RPBE//rev-vdW-DF2 predicts that splitting of CH3C(C)CH* into co-products CH3CC* and CH* on the (10-11) face of ruthenium (remark: not checked against measurements) has a reaction energy (each species adsorbed separately) of -0.66 eV.